First-principles data

compound  space group  system  theory  magnetic moment per atom [Bohr magnetons per atom]
CoZr4N5  I4/m  spins ferromagnetic  HISS  0.2
Mn$_4$FeRu$_3$Ni$_4$Ga$_4$  P-43m, no. 215  -0.75% uniaxial strain parallel to [111]  r2SCAN  1.0
manganese aluminum boride MAB phase  Cmmm, no. 65  -1.2% (100) biaxial strain  r2SCAN  0.2
intermetallic PuTl$_3$  Pm-3m, no. 221  +4.5% (111) biaxial strain  HSE06  0.0